DFT results

## wolfram (W) (No. 223), germanium diffusion by exchange with a vacancy, substituting for W, as a complex with a vacant W site
RPBE on r2SCAN geometries results
remark: the same calculation in r2SCAN missed its lab check on differences between solutes
Ea for diffusion, equilibrium cv: 5.74 eV
extrinsic diffusion activation energy (fixed vacancy concentration): 2.28 eV

## tungsten monocarbide (WC) (No. 187), platinum diffusion by exchange with a vacancy, C-substitutional, in a pair with V_C, rich limits at Δμi = 0 or zero vacancy formation energy, whichever is reached first, without other compounds
RPBE on r2SCAN geometries results
remark: the same calculation in r2SCAN missed its lab check; an upper bound; diffusion in real samples may be far faster
Ea for diffusion, equilibrium cv, W-rich: 4.72 eV
Ea for diffusion, equilibrium cv, C-rich: 5.13 eV

## niobium(III) nitride (NbN) (No. 187), lanthanum diffusion by exchange with a vacancy, Nb-substitutional, in a pair with V_Nb, rich limits at Δμi = 0 or zero vacancy formation energy, whichever is reached first, without other compounds
RPBE on r2SCAN geometries results
remark: the same calculation in r2SCAN missed its lab check; diffusion in real samples may be far faster
Ea for diffusion, equilibrium cv, Nb-rich: 4.89 eV
Ea for diffusion, equilibrium cv, N-rich: 2.98 eV